Task: estimate the DFT (PBEsol) result for the (10-14) surface of ScHf2NbCo8 [R3m] (no spin).
Answer: surface energy γ 2.74 J m-2

Task: estimate the r2SCAN meta-GGA result for the (10-11) surface of TaGeSi [P3212].
Answer: surface energy γ 1.82 J m-2

Q: What does r2SCAN+rVV10 give for the (110) facet of cubic Zn₂Ti₃O [P4₁32]?
A: The surface energy γ is 2.31 J m-2.

Task: estimate the r2SCAN+rVV10 result for the (001) surface of HfTaSe [P4/nmm].
Answer: surface energy γ 0.28 J m-2

Task: estimate the r2SCAN+rVV10 result for the (010) surface of Ag3SnTe3 [P21/c].
Answer: surface energy γ 0.27 J m-2

Q: What does r2SCAN meta-GGA give for the (011) facet of orthorhombic Bi₂₄O₄₁As₂ [P222] (remark: perhaps lowered by a distortion)?
A: The surface energy γ is 0.68 J m-2.

Q: What does r2SCAN meta-GGA give for the (111) facet of C15 Pt₂Ca [Fd3̄m]?
A: The surface energy γ is 1.40 J m-2.

Q: What does r2SCAN meta-GGA give for the (110) facet of orthorhombic BiLa₃O₇ [Cmcm] (remark: may be polar)?
A: The surface energy γ is 1.01 J m-2.

Q: What does r2SCAN meta-GGA give for the (113) facet of tetragonal In₄Au₃Rb [P4/mmm]?
A: The surface energy γ is 0.48 J m-2.

Task: estimate the r2SCAN meta-GGA result for the (001) facet of tetragonal AlNdBaO₄ [I4mm] (remark: may be polar).
Answer: surface energy γ 1.40 J m-2

Q: What does r2SCAN meta-GGA give for the (111̄) facet of monoclinic BiAlB₂O₆ [C2]?
A: The surface energy γ is 0.77 J m-2.

Q: What does DFT (PBEsol) give for the (001) facet of orthorhombic Sc₅Ge₄ [Pnma] (remark: perhaps lowered by a distortion)?
A: The surface energy γ is 1.53 J m-2.

Task: estimate the r2SCAN meta-GGA result for the (010) facet of orthorhombic AlFe₃Mn₄ [Immm].
Answer: surface energy γ 2.10 J m-2

Q: What does r2SCAN meta-GGA give for the (111) surface of NiIr3 [I4/mmm]?
A: The surface energy γ is 2.67 J m-2.

Q: What does r2SCAN meta-GGA give for the (001) facet of tetragonal Ca₂Na₅ [I4/mmm]?
A: The surface energy γ is 0.21 J m-2.

Q: What does r2SCAN meta-GGA give for the (210) facet of cubic NiNb₃ [Pm3̄n] (without spin polarization)?
A: The surface energy γ is 2.57 J m-2.

Task: estimate the r2SCAN meta-GGA result for the (103) surface of W3Si4 [I4/mmm].
Answer: surface energy γ 2.57 J m-2

Q: What does r2SCAN meta-GGA give for the (110) facet of orthorhombic Pd₂CaSi [Pnma]?
A: The surface energy γ is 1.21 J m-2.

Q: What does r2SCAN meta-GGA give for the (110) facet of orthorhombic Al₄Mn₃ [Immm]?
A: The surface energy γ is 1.37 J m-2.

Q: What does r2SCAN meta-GGA give for the (411) facet of tetragonal Ni₈Si [I4/mmm]?
A: The surface energy γ is 2.34 J m-2.

Q: What does r2SCAN meta-GGA give for the (111̄) facet of kyawthuite (BiSbO₄)?
A: The surface energy γ is 0.82 J m-2.

Task: estimate the r2SCAN meta-GGA result for the (211) facet of cubic PdSi₆₄ [P4̄3m] (remark: may be polar).
Answer: surface energy γ 1.53 J m-2

Q: What does r2SCAN meta-GGA give for the (110) facet of triclinic NbTbEuCaO₆ [P1̄] (remark: may be polar)?
A: The surface energy γ is 1.19 J m-2.

Task: estimate the r2SCAN+rVV10 result for the (30-1) surface of Ag2Ga2SeS3 [C2].
Answer: surface energy γ 0.61 J m-2